{"compound": "BaWSe3", "space_group": "Pm-3m", "method": "r2SCAN+SOC", "density of states within about 0.2 eV of the Fermi level [states/eV per atom]": 0.521}
{"compound": "NbV2P", "space_group": "Cmcm", "system": "under biaxial strain of -3% in the (001) plane, other dimensions fixed", "method": "GGA-PBEsol", "density of states within about 0.2 eV of the Fermi level [states/eV per atom]": 0.577, "energy relative to the unstrained cell [meV/atom]": 43.28, "mean in-plane stress, positive in tension [GPa]": -17.88}